Simulation summary

| formula | symmetry | case | functional | result |
|---|---|---|---|---|
| Ba2AuSbSe4 | Pmmm | - | GGA-PBEsol | density of states within about 0.2 eV of the Fermi energy 0.200 states/eV per atom |
| FeNiReTi | P4mm | - | GGA-PBE | density of states within about 0.2 eV of the Fermi energy 1.141 states/eV per atom; average Fermi velocity 1.984 10⁵ m/s; spin polarization ratio near the Fermi energy -2.02 %; largest local magnetic moment (spin contribution) 1.892 Bohr magnetons |
| AgHgNaO$_{2}$ | I4mm | 5 GPa | GGA-PBEsol | density of states within about 0.2 eV of the Fermi energy 0.123 states/eV per atom |
| Fe$_{3}$IrNiPt$_{3}$ | P2/m | - | GGA-PBEsol | density of states within about 0.2 eV of the Fermi energy 0.780 states/eV per atom; spin polarization ratio near the Fermi energy -25.91 %; largest local magnetic moment (spin contribution) 2.950 Bohr magnetons |
| Se | Pbam | - | PBE+D3(BJ) | density of states within about 0.2 eV of the Fermi energy 0.469 states/eV per atom; energy per atom referenced to the C2/m structure 3.47 meV atom⁻¹ |
| NbMo5 | Cmmm | +1% biaxial strain in the (001) plane | RPBE | density of states within about 0.2 eV of the Fermi energy 0.543 states/eV per atom |
| C$_{2}$HfN$_{3}$Nb$_{4}$ | R3m | 4 GPa | GGA-PBEsol | density of states within about 0.2 eV of the Fermi energy 0.322 states/eV per atom |
| cubic FeLaO$_{3}$ | Pm-3m | 4 GPa | GGA-PBE | density of states within about 0.2 eV of the Fermi energy 0.503 states/eV per atom; spin polarization ratio near the Fermi energy -64.34 % |
| AlW2Mo3 | Pm | +2% biaxial strain in the (100) plane | r2SCAN meta-GGA | density of states within about 0.2 eV of the Fermi energy 0.534 states/eV per atom; strain-induced change in total energy 17.29 meV atom⁻¹; mean in-plane stress (negative in compression) 8.708 GPa |
| FHLa | F-43m | 12 GPa | AM05 | density of states within about 0.2 eV of the Fermi energy 0.413 states/eV per atom; average Fermi velocity 4.442 10⁵ m/s |
| CuGaNiPt | F-43m | - | r2SCAN meta-GGA | density of states within about 0.2 eV of the Fermi energy 0.522 states/eV per atom; average Fermi velocity 5.471 10⁵ m/s |
| Ni3Cu3Al2 | R-3m | on the lattice of Ni3Cu3Sn2 | GGA-PBEsol | density of states within about 0.2 eV of the Fermi energy 0.582 states/eV per atom |